{"compound": "β-Si3N4(0001) with surface densities of 6.0 nm⁻² for NH2 and 6.0 nm⁻² for NH", "system": "band of the symmetric N-H stretch of weakly hydrogen-bonded NH2 bonded to Si (5 modes per cell) at the reacting site before the step N-H* + Hf(NMe2)4 → N-Hf(NMe2)3* + HNMe2, 1.5 nm² per periodic cell", "method": "DFT (PBEsol)", "remark": "not checked against measurements", "infrared intensity (per cell, field normal to the surface) [km/mol]": 10}
{"compound": "the reaction NH* + O* → OH* + N* on Al-terminated RuAl(100)", "method": "harmonic transition-state theory on RPBE//rev-vdW-DF2", "log10 of the backward rate constant in s⁻¹ (300 °C, per site at unit coverages)": 7.8}
{"compound": "θ-alumina", "space_group": "C2/m, no. 12", "system": "Cu hopping between interstitial positions, path: the lowest for long-range travel along one line, charge +1", "method": "DFT (PBEsol)", "remark": "not checked against measurements", "migration barrier [eV]": 0.09, "migration volume (positive if pressure raises the barrier) [Å³]": -0.4, "slope of the migration barrier with tensile biaxial strain in the (001) plane [meV/%]": 9, "slope of the migration barrier with tensile strain under uniaxial stress along [100] [meV/%]": -3}
{"compound": "bare Ru(0001) versus amorphous SiO2 with 4.1 OH per nm²", "system": "initial uptake of RuO4 after the inhibitor thiophene (100 Pa; a layer with a one-molecule gap in each cell wherever it stays), precursor at 10 Pa", "method": "transition-state theory on optB88-vdW//r²SCAN+rVV10 (no better than guessing on published processes)", "remark": "r2SCAN+rVV10 missed its lab check on sticking probabilities; first steps on ideal surfaces, not a film's selectivity; one patch of a glass that a learned potential made; the limits are for a further step that takes 1 s or no time; the slab has a lower form; this approach missed its lab check on selectivity; uptake on Ru(0001) may be too high", "lower limit of log10 of the uptake rate on Ru(0001) over that on SiO2 (150 °C)": 10.1, "lower limit of log10 of the uptake rate on Ru(0001) over that on SiO2 (250 °C)": 9.0, "lower limit of log10 of the uptake rate on Ru(0001) over that on SiO2 (350 °C)": 8.2, "upper limit of log10 of the uptake rate on Ru(0001) over that on SiO2 (150 °C)": 22.2, "upper limit of log10 of the uptake rate on Ru(0001) over that on SiO2 (250 °C)": 21.1, "upper limit of log10 of the uptake rate on Ru(0001) over that on SiO2 (350 °C)": 20.3}
{"compound": "amorphous InGaZnO4", "system": "O atom (bonded to 1 In, 1 Ga and 2 Zn; 3.50 Å from the defect) at an O vacancy holding one H (charge -1; as H on metal; the missing O was bonded to 1 Ga and 3 Zn; nearest metals Zn at 1.8 Å, Zn at 1.9 Å, Zn at 2.0 Å, Ga at 3.0 Å and In at 3.3 Å)", "method": "r2SCAN meta-GGA", "remark": "not checked against measurements; a learned potential made the glass; it may ionize in a larger cell; metals trap two of the electrons, and in HSE06 such forms are almost never as stable as charge +1; without the cell's charged background, about 0.2 eV higher per unit of positive charge; with the core hole its sign may differ", "initial-state O 1s binding-energy shift (relative to its element's mean in the defect-free film) [eV]": 0.14, "initial-state O 1s binding-energy shift (relative to the same atom without the defect) [eV]": -0.57}
{"compound": "InGaZnO4 (R3m) with W on 11.1% of the In sites (1.4×10²¹ cm⁻³)", "system": "crystal with Ga and Zn in separate layers, periodic array of neutral dopants, at the undoped r2SCAN lattice, site symmetry m, no spin-orbit coupling", "method": "LAK on r²SCAN geometries", "remark": "the same calculation in HSE06 missed its lab check; dopant states pin the Fermi level, so the carrier count is an estimate", "optical effective mass along c (undoped host with as many electrons in rigid bands) [m_e]": 0.359, "optical effective mass perpendicular to c (undoped host with as many electrons in rigid bands) [m_e]": 0.356}
{"compound": "Ir in place of one Si atom in the top plane of the Ni/Si-terminated NiSi(111) surface", "system": "axes b < a < c, Ir relaxes off the site", "method": "rev-vdW-DF2", "remark": "this method missed its lab check on pure metals; a host atom moved far off its site", "substitution energy (Ir taken from solid Ir, Si returned to solid Si) [eV]": 1.24, "segregation energy (from the like site 4.9 Å deep, negative if this site is favored) [eV]": -0.86}
{"compound": "amorphous HfO2/amorphous SiO2 stack sandwiched between TiN(001) electrodes with 1.7 additional oxygen atoms/nm²", "system": "O atom (bonded to 2 Hf at 1.97 Å with an angle of 157°; 3.2 Å from the defect's centre; 4.5 Å into the amorphous HfO2 from the electrode's outer plane) at Al on Hf's site (2.4 Å into the amorphous HfO2 from the electrode's outer plane) in a stack", "method": "LAK ΔSCF on r²SCAN geometries", "remark": "atoms' shifts narrowly missed their lab check; one small model of the interface; includes a wider rearrangement of the stack; the shift's zero is unsure by a few tenths of an eV", "core-level O 1s binding-energy shift (relative to the mean line 3 to 5.5 Å from the metal in the amorphous HfO2 without the defect) [eV]": -1.12}